orthorhombic Sn2RhIr3 (space group Pmn2_1, #31) by DFT-r2SCAN => avg. distance from Ir to its 13 NNs 2.886 Å
rhombohedral Y2PTe (space group R-3m, #166) by DFT-HSE06 => N(E) within ~0.4 eV of EF 0.305 states/eV per atom, shear modulus (VRH average) 50.11 GPa, polycrystalline Young's modulus (Hill) 123.5 GPa, elastic modulus C11 141.6 GPa, elastic modulus C12 37.59 GPa, elastic modulus C13 51.51 GPa
monoclinic InAg2Au3 (space group P2/m, #10), (001)-oriented surface, 12.8 Å film by DFT-r2SCAN => surface energy σ 0.77 J m⁻²
tetragonal Al3Ti2 (space group P4/m, #83) by DFT-PBEsol => compression modulus 116 GPa